Within r2SCAN, a Ga atom (bonded to 4 O; 3.81 Å from the defect) at an O vacancy holding one H (charge +1; as H on metal; the missing O was bonded to 2 Ga and 1 Zn; nearest metals Ga at 1.7 Å, Ga at 1.8 Å, Zn at 3.4 Å, Ga at 3.9 Å and In at 3.9 Å) in low-density amorphous InGaZnO₄ (5.24 g/cm³) (remark: such values missed their lab check; a learned potential made the glass) is found to have a NQCC C_Q for Ga-71 of -7.3 MHz and an EFG asymmetry parameter η of 0.25.
Within LAK on r2SCAN geometries, a Ga atom (bonded to 4 O; 3.56 Å from the defect) at an O vacancy (charge +2; the missing O was bonded to 1 In and 2 Ga; nearest metals In at 2.1 Å, Ga at 2.3 Å, Ga at 2.5 Å, Ga at 2.6 Å and Ga at 3.5 Å) in amorphous 2:3:1 indium-gallium-zinc oxide (remark: such values missed their lab check; a learned potential made the glass) is found to have a NQCC C_Q for Ga-71 of 21.3 MHz.
A Ga atom (bonded to 4 O; 2.28 Å from the defect) at interstitial H (charge -1; as a hydroxyl; nearest metals Ga at 2.3 Å, In at 2.5 Å, Ga at 2.6 Å, In at 2.8 Å and Ga at 2.9 Å) in amorphous In-Ga-Zn oxide (In:Ga:Zn = 1:2:1) was studied in LAK on r2SCAN geometries (remark: such values missed their lab check; a learned potential made the glass; it may ionize in a larger cell; metals trap two of the electrons, and in HSE06 such forms are almost never as stable as charge +1; includes a lasting rearrangement of the glass), where its NQCC C_Q for Ga-71 equals -22.2 MHz.
A Ga atom (bonded to 6 O at 1.88 to 2.27 Å) in non-crystalline Ga₂O₃ (non-defective cell, melt-quench realization 1) was studied in LAK on r2SCAN geometries (remark: such values missed their lab check; a learned potential made the glass), where its NQCC C_Q for Ga-71 equals 24.3 MHz.
A Ga atom (bonded to 4 O; 2.82 Å from the defect) at interstitial H (charge -1; as a hydroxyl; nearest metals Ga at 2.5 Å, In at 2.7 Å, Ga at 2.8 Å, In at 3.1 Å and Ga at 3.3 Å) in non-crystalline In-Ga oxide of metal composition In:Ga = 1:1 was studied in r2SCAN (remark: such values missed their lab check; a learned potential made the glass; it may ionize in a larger cell; metals trap two of the electrons, and in HSE06 such forms are almost never as stable as charge +1; includes a lasting rearrangement of the glass), where its NQCC C_Q for Ga-71 equals -9.1 MHz and its EFG asymmetry parameter η equals 0.59.
A Ga atom (bonded to 5 O; 3.96 Å from the defect) at an O vacancy (charge +2; the missing O was bonded to 4 In; nearest metals In at 2.3 Å, In at 2.3 Å, In at 2.6 Å, In at 2.6 Å and In at 3.3 Å) in amorphous 4:2:3 indium-gallium-zinc oxide was studied in HSE06 on r2SCAN geometries (remark: such values missed their lab check; a learned potential made the glass), where its NQCC C_Q for Ga-71 equals 14.1 MHz.
A Ga atom (bonded to 4 O at 1.82 to 1.88 Å) in amorphous 2:2:1 indium-gallium-zinc oxide (non-defective cell, melt-quench realization 7) was studied in r2SCAN (remark: such values missed their lab check; a learned potential made the glass), where its NQCC C_Q for Ga-71 equals 16.4 MHz and its EFG asymmetry parameter η equals 0.79.
A Ga atom (bonded to 4 O; 2.30 Å from the defect) at interstitial H (charge -1; as a hydroxyl; nearest metals Ga at 2.3 Å, Zn at 2.4 Å, Ga at 2.5 Å, Ga at 2.6 Å and Ga at 2.7 Å) in non-crystalline Ga-Zn oxide of metal composition Ga:Zn = 5:1 was studied in HSE06 on r2SCAN geometries (remark: such values missed their lab check; a learned potential made the glass; metals trap two of the electrons, and in HSE06 such forms are almost never as stable as charge +1; includes a lasting rearrangement of the glass), where its NQCC C_Q for Ga-71 equals 15.3 MHz.
A Ga atom (bonded to 4 O at 1.81 to 1.90 Å) (the lower in coupling of 2 such) in non-crystalline In-Ga oxide of metal composition In:Ga = 1:2 (non-defective cell, melt-quench realization 1) was studied in LAK on r2SCAN geometries (remark: such values missed their lab check; a learned potential made the glass; the sign means little, as η is near 1), where its NQCC C_Q for Ga-71 equals -15.8 MHz.
A Ga atom (bonded to 4 O; 2.03 Å from the defect) at an O vacancy (charge 0; the missing O was bonded to 1 In, 2 Ga and 1 Zn; nearest metals In at 1.7 Å, Ga at 2.0 Å, Zn at 2.1 Å, Ga at 2.2 Å and In at 3.7 Å) in amorphous 3:1:2 indium-gallium-zinc oxide was studied in HSE06 on r2SCAN geometries (remark: such values missed their lab check; a learned potential made the glass; it may ionize in a larger cell), where its NQCC C_Q for Ga-71 equals 26.0 MHz.
A Ga atom (bonded to 4 O; 2.82 Å from the defect) at an O vacancy holding two H (charge 0; as two H on metals; the missing O was bonded to 1 In and 2 Ga; nearest metals Ga at 1.8 Å, In at 2.2 Å, Ga at 2.5 Å, Ga at 2.9 Å and Ga at 3.5 Å) in non-crystalline In-Ga oxide of metal composition In:Ga = 3:1 was studied in HSE06 on r2SCAN geometries (remark: such values missed their lab check; a learned potential made the glass; the sign means little, as η is near 1), where its NQCC C_Q for Ga-71 equals -10.5 MHz.
Within LAK on r2SCAN geometries, a Ga atom (bonded to 4 O; 3.25 Å from the defect) at interstitial H (charge -1; as a hydroxyl; nearest metals Ga at 2.4 Å, In at 2.7 Å, In at 2.8 Å, In at 2.8 Å and In at 3.2 Å) in non-crystalline In-Ga oxide of metal composition In:Ga = 2:1 (remark: such values missed their lab check; a learned potential made the glass; it may ionize in a larger cell; metals trap two of the electrons, and in HSE06 such forms are almost never as stable as charge +1) is found to have a NQCC C_Q for Ga-71 of 18.8 MHz.
A Ga atom (bonded to 4 O at 1.84 to 1.89 Å) in amorphous In-Ga-Zn oxide (In:Ga:Zn = 2:1:1) (defect-free, quenched sample 6) was studied in r2SCAN (remark: such values missed their lab check; a learned potential made the glass), where its NQCC C_Q for Ga-71 equals -11.9 MHz and its EFG asymmetry parameter η equals 0.69.
A Ga atom (bonded to 4 O; 2.98 Å from the defect) at an O vacancy holding two H (charge 0; as two H on metals; the missing O was bonded to 2 In and 1 Ga; nearest metals In at 1.8 Å, Ga at 1.8 Å, In at 2.3 Å, Ga at 3.1 Å and Ga at 3.2 Å) in amorphous 1:3:2 indium-gallium-zinc oxide was studied in LAK on r2SCAN geometries (remark: such values missed their lab check; a learned potential made the glass), where its NQCC C_Q for Ga-71 equals 14.4 MHz.
Within r2SCAN, a Ga atom (bonded to 4 O at 1.83 to 1.88 Å) in amorphous 1:1:4 indium-gallium-zinc oxide (non-defective cell, melt-quench realization 1) (remark: such values missed their lab check; a learned potential made the glass) is found to have a NQCC C_Q for Ga-71 of 13.2 MHz and an EFG asymmetry parameter η of 0.73.
A Ga atom (bonded to 4 O at 1.81 to 1.92 Å) (the lower in coupling of 2 such) in amorphous In-Ga-Zn oxide (In:Ga:Zn = 1:3:6) (defect-free, quenched sample 4) was studied in HSE06 on r2SCAN geometries (remark: such values missed their lab check; a learned potential made the glass; the sign means little, as η is near 1), where its NQCC C_Q for Ga-71 equals -24.8 MHz.
Within LAK on r2SCAN geometries, a Ga atom (bonded to 4 O at 1.81 to 1.92 Å) in amorphous 1:4:1 indium-gallium-zinc oxide (non-defective cell, melt-quench realization 2) (remark: such values missed their lab check; a learned potential made the glass) is found to have a NQCC C_Q for Ga-71 of 19.9 MHz.
Within r2SCAN, a Ga atom (bonded to 4 O at 1.85 Å) in non-crystalline In-Ga oxide of metal composition In:Ga = 1:5 (non-defective cell, melt-quench realization 2) (remark: such values missed their lab check; a learned potential made the glass) is found to have a NQCC C_Q for Ga-71 of 16.7 MHz and an EFG asymmetry parameter η of 0.88.